Computed values

compound & symmetry & theory & energy of formation [eV/atom] \\
\hline
Pt3Cr3Te4 & Cmmm & r²SCAN & 0.09 \\
BaY₂WTe₆ & P3̄m1 & r²SCAN & -0.98 \\
GeTeS₄ & P1 & r2SCAN+rVV10 & -0.16 \\
BaZnSbTe₄ & P1̄ & r²SCAN & -0.75 \\
BaAgZnO3 & Cm & r²SCAN & -1.54 \\
CrNb21O17 & P4/mmm & r²SCAN & -1.87 \\
NaV₃S₆ & P1̄ & r²SCAN & -1.16 \\
LaIr₂O₆ & P3̄1m & r²SCAN & -1.66 \\
KFeSiO₄ & P2₁/c & r2SCAN+U & -2.43 \\
ZnAlPO & P1 & r2SCAN+rVV10 & -1.53 \\
Mn₃Zn & P4/nmm & r²SCAN & -0.07 \\
Y2TaS5 & Pnnm & r2SCAN+rVV10 & -1.88 \\